{"formula": "surface reaction CHC(O)CCHO_ads → CHCC(CH)O_ads + O_ads on single-crystal Ir(100)", "xc": "harmonic transition-state theory on optB88-vdW//rev-vdW-DF2", "remark": "the same calculation in rev-vdW-DF2 missed its lab check on barriers; the barrier may be too low, as DFT didn't follow the whole path", "log10 of the forward rate constant in s⁻¹ at 200 °C": 2.4, "log10 of the forward rate constant in s⁻¹ at 300 °C": 4.3, "log10 of the forward rate constant in s⁻¹ at 400 °C": 5.7, "lg(k_rev/s⁻¹) at 300 °C, site-normalised, unit coverages": 4.9}
{"formula": "the reaction [CH3][N]1[Si]2[N]([CH3])[C]12[CH3]* → cyclo[C(CH3)N(CH3)SiN(CH3)]* on Co(0001)", "xc": "harmonic transition-state theory on r²SCAN+rVV10//rev-vdW-DF2", "remark": "the same calculation in rev-vdW-DF2 missed its lab check on barriers; an earlier saddle may be higher; further bonds break past the saddle", "log10 of the forward rate constant in s⁻¹ at 200 °C": 3.0, "log10 of the forward rate constant in s⁻¹ at 300 °C": 4.1, "log10 of the forward rate constant in s⁻¹ at 400 °C": 4.9, "base-10 logarithm of the reverse reaction rate constant in s⁻¹ at 300 °C": 11.2}
{"formula": "reaction Ti(N(CH3)2)2Cl2* + SiH3* → Ti(N(CH3)2)2Cl* + SiH3Cl* on Si/Ti-terminated C54-TiSi2(131) (axes a < b < c)", "xc": "harmonic transition-state theory on r²SCAN+rVV10//rev-vdW-DF2", "remark": "the same calculation in rev-vdW-DF2 missed its lab check on barriers", "log₁₀(k1/s⁻¹), forward step, per site with θ = 1 for each adsorbed reactant, T = 200 °C": -1.8, "log₁₀(k1/s⁻¹), forward step, per site with θ = 1 for each adsorbed reactant, T = 300 °C": 1.1, "log₁₀(k1/s⁻¹), forward step, per site with θ = 1 for each adsorbed reactant, T = 400 °C": 3.2, "lg(k_rev/s⁻¹) at 300 °C, site-normalised, unit coverages": 2.6}
{"formula": "SiCl₄* → SiCl₃* + Cl* on the Si-terminated NiSi₂(111) surface with 1.7 PF₃/nm² preadsorbed", "case": "1.15 nm² of surface per periodic cell", "xc": "harmonic transition-state theory on RPBE//rev-vdW-DF2", "remark": "only an estimate, as no saddle converged; may be too fast, as any rise to the separated fragments isn't counted; the reactant is unbound in this method, so this means little", "log10 of the forward rate constant in s⁻¹ at 200 °C": 2.9, "log10 of the forward rate constant in s⁻¹ at 300 °C": 4.5, "log10 of the forward rate constant in s⁻¹ at 400 °C": 5.7}
{"formula": "reaction Al(CH3CH(CH2)CH3)2(dmap)* → Al(CH3CH(CH2)CH3)(dmap)* + CH3CH(CH2)CH3* on Al-terminated Ni2Al3(10-11)", "case": "dmap: 1-dimethylamino-2-propoxide", "xc": "harmonic transition-state theory on optB88-vdW//rev-vdW-DF2", "remark": "the same calculation in rev-vdW-DF2 missed its lab check on barriers", "log10 of the forward rate constant in s⁻¹ at 200 °C": 7.4, "log10 of the forward rate constant in s⁻¹ at 300 °C": 8.3, "log10 of the forward rate constant in s⁻¹ at 400 °C": 8.9, "lg(k_rev/s⁻¹) at 300 °C, site-normalised, unit coverages": 0.7, "log₁₀ of the surface reaction probability per collision from the gas phase at 300 °C": 0.0}
{"formula": "dissociation of HCl* into Cl* and H* on the Al-terminated ZrAl₃(110) surface of the D0₂₃ phase", "xc": "harmonic transition-state theory on RPBE//rev-vdW-DF2", "log10 of the forward rate constant in s⁻¹ at 200 °C": 10.3, "log10 of the forward rate constant in s⁻¹ at 300 °C": 10.5, "log10 of the forward rate constant in s⁻¹ at 400 °C": 10.7, "lg(k_rev/s⁻¹) at 300 °C, site-normalised, unit coverages": -2.6, "log₁₀ of the surface reaction probability per collision from the gas phase at 300 °C": -3.0}
{"formula": "reaction Ti(Cp)* → Ti* + (Cp)* on Si/Ti-terminated Ti5Si3(0001)", "xc": "harmonic transition-state theory on RPBE//rev-vdW-DF2", "log10 of the forward rate constant in s⁻¹ at 200 °C": -6.3, "log10 of the forward rate constant in s⁻¹ at 300 °C": -3.1, "log10 of the forward rate constant in s⁻¹ at 400 °C": -0.8}
{"formula": "the reaction ScCp2Cl* → ScCp2* + Cl* on Al/Sc-terminated Al3Sc(111) precovered with 6.9 Cl per nm²", "case": "2.03 nm² cell", "xc": "harmonic transition-state theory on optB88-vdW//rev-vdW-DF2", "remark": "the same calculation in rev-vdW-DF2 missed its lab check on clean surfaces' barriers; an adsorbed state may be short-lived; the barrier may be too high, as the path starts above the reactants' lowest state; may be too fast, as any rise to the separated fragments isn't counted", "log10 of the forward rate constant in s⁻¹ at 200 °C": 1.7, "log10 of the forward rate constant in s⁻¹ at 300 °C": 3.4, "log10 of the forward rate constant in s⁻¹ at 400 °C": 4.6}
{"formula": "the reaction Al(CH3)* → Al* + CH3* on Rh(100)", "xc": "harmonic transition-state theory on optB88-vdW//rev-vdW-DF2", "remark": "the same calculation in rev-vdW-DF2 missed its lab check on barriers", "log10 of the forward rate constant in s⁻¹ at 200 °C": 5.3, "log10 of the forward rate constant in s⁻¹ at 300 °C": 6.5, "log10 of the forward rate constant in s⁻¹ at 400 °C": 7.3, "lg(k_rev/s⁻¹) at 300 °C, site-normalised, unit coverages": 10.0}
{"formula": "the reaction MoCl4* + SiH3* → MoCl3* + SiH3Cl* on Mo/Si-terminated tetragonal MoSi2(110)", "xc": "harmonic transition-state theory on rev-vdW-DF2", "remark": "this method missed its lab check on barriers", "log₁₀(k1/s⁻¹), forward step, per site with θ = 1 for each adsorbed reactant, T = 200 °C": 4.7, "log₁₀(k1/s⁻¹), forward step, per site with θ = 1 for each adsorbed reactant, T = 300 °C": 6.2, "log₁₀(k1/s⁻¹), forward step, per site with θ = 1 for each adsorbed reactant, T = 400 °C": 7.3, "lg(k_rev/s⁻¹) at 300 °C, site-normalised, unit coverages": 9.9}
{"formula": "reaction Ru(CH2CHCHCH2)(PhEt)* → Ru(CH2CHCHCH2)* + PhEt* on Ru(10-15) precovered with 1.2 PhEt per nm²", "case": "1.69 nm² cell, PhEt: ethylbenzene", "xc": "harmonic transition-state theory on rev-vdW-DF2", "remark": "this method missed its lab check on clean surfaces' barriers; an adsorbate's ring lies on the surface, and has nearly left its metal; the barrier may be too high, as the path starts above the reactants' lowest state; the saddle has no imaginary mode on a rigid slab; may be too fast, as any rise to the separated fragments isn't counted", "log10 of the forward rate constant in s⁻¹ at 200 °C": 1.8, "log10 of the forward rate constant in s⁻¹ at 300 °C": 3.7, "log10 of the forward rate constant in s⁻¹ at 400 °C": 5.0}
{"formula": "surface reaction HCOOH(ads) → HCO(ads) + OH(ads) on N(CH₃)₂-covered Mo(321) (3.6 N(CH₃)₂ per nm²)", "case": "1.11 nm² of surface per periodic cell", "xc": "harmonic transition-state theory on optB88-vdW//rev-vdW-DF2", "remark": "the same calculation in rev-vdW-DF2 missed its lab check on clean surfaces' barriers; only an estimate, as no saddle converged", "log10 of the forward rate constant in s⁻¹ at 200 °C": 12.1, "log10 of the forward rate constant in s⁻¹ at 300 °C": 12.3, "log10 of the forward rate constant in s⁻¹ at 400 °C": 12.4, "lg(k_rev/s⁻¹) at 300 °C, site-normalised, unit coverages": -3.0}